First-principles data

TaMoSe4 in Cm by MS2 (remark: doubtful: it includes the strain energy of another functional's geometry) => formation energy -0.7 eV/atom
Ba₂TaSnO₆ in P4/mmm by DFT-PBEsol => lattice constant a 4.143 Å, lattice constant c 8.416 Å
InTeI, antimony substituting for tellurium in a sheet, 25% Sb by PW91 => calculated widest gap near the Fermi level 1.429 eV, calculated gap between filled and empty levels 0.000 eV
MgZn₄O₅ in I4/mmm, (110) slab, 6.4 Å film by DFT (r2SCAN) => mean distance to the nearest neighbour 2.109 Å, distance between the film's outermost nuclei 4.306 Å, shortest distance between two atoms 2.078 Å
Ni₆GeSi in P4/mmm by RPBE+SOC (remark: doubtful) => density of states within about 0.4 eV of the Fermi level 0.533 states/eV per atom
GaBAs2 in R3m by rSCAN => calculated widest gap near the Fermi level 0.588 eV, calculated gap between filled and empty levels 0.588 eV
Hf₄Te₇S, two-dimensional crystal by DFT-PBEsol (remark: doubtful: the cell and its end members may not have kept one structure) => energy of mixing from HfS2 and HfTe2 as such sheets 1.118 meV/atom
PdNiGe₂ in Pmn2₁, (100) slab, 3.5 Å film by DFT-PBEsol => mean distance to the nearest neighbour 2.437 Å, distance between the film's outermost nuclei 2.652 Å, shortest distance between two atoms 2.437 Å